Computed values

At the PET-OMat-S (machine-learned potential) level, Al3PtMg3Si2 in P-62m shows a formation energy of -0.40 eV/atom.
According to r²SCAN, Sc2Mg in Cmcm has a density of states within about 0.4 eV of the Fermi level of 1.197 states/eV per atom.
According to PBEsol, ordered PbS0.8Te0.2 in R-3m (-1% biaxial strain in the (11-20) plane) has an energy relative to the unstrained cell of 1.799 meV/atom and a mean in-plane stress, positive in tension of -1.080 GPa.
At the r²SCAN level, InTi2HfB in P4/mmm shows a lowest optical phonon at the zone centre (negative if imaginary) of 111.0 cm⁻¹.
According to r²SCAN, ScInAl2N4 in P2/m (at 4 GPa) has a longest distance from Al to its first shell of neighbours of 2.097 Å and a change in volume of -1.661 %.
According to r²SCAN, Na2AgCuTe2 in P-6m2 has a hole mass (harmonic mean over directions) of 0.175 m_e.
According to HSE06, MoW2NbSi8 in Cmmm has a formation energy of -0.45 eV/atom.
According to TASK, Ag2LiMg4 in R-3m has a density of states within about 0.2 eV of the Fermi level of 0.317 states/eV per atom.
According to PBEsol, MoVTi2N2 in Imm2 (-1% uniaxial strain along [001]) (remark: without LO-TO splitting) has a highest zone-center phonon of 674 cm-1.
According to r²SCAN+D3(BJ), carbon dioxide (CO2) in R-3m (at 1.5 GPa) has a lowest optical phonon at the zone centre (negative if imaginary) of 193.8 cm⁻¹.
According to r²SCAN50, YCrF6 in R-3 has a theoretical band gap of 11.77 eV.
According to PBEsol, IrNaRb2O6 in Fm-3m has a lowest optical phonon at the zone centre (negative if imaginary) of 88.49 cm⁻¹, a refractive index at 589 nm of 1.919 and a refractive index at 193 nm of 2.371.